Computed values

When an O atom (bonded to 2 In and 1 Ga; 2.86 Å from the defect) at an O vacancy (charge 0; the missing O was bonded to 1 Ga and 3 Zn; nearest metals Ga at 1.4 Å, Zn at 1.7 Å, Zn at 2.0 Å, Zn at 2.2 Å and In at 2.9 Å) in a-In–Ga–Zn–O with cation ratio In:Ga:Zn = 1:1:2 is calculated with r²SCAN (remark: such values missed their lab check; a learned potential made the glass), the C_Q(¹⁷O) is 5.13 MHz and the asymmetry parameter of the nuclear quadrupole interaction is 0.55. We ran LAK on r²SCAN geometries on an O atom (bonded to 1 In, 1 Ga and 1 Zn; 3.23 Å from the defect) at interstitial H (charge -1; as H on metal; nearest metals In at 1.8 Å, In at 2.3 Å, In at 2.4 Å, Zn at 2.7 Å and In at 3.4 Å) in amorphous In-Ga-Zn oxide (In:Ga:Zn = 5:1:3) (remark: such values missed their lab check; a learned potential made the glass; usually not the lowest form at this charge; includes a lasting rearrangement of the glass) and found that its C_Q(¹⁷O) is 4.20 MHz.